B4N3P in Cm by PET-OMat-S (machine-learned potential) → E_f -0.64 eV/atom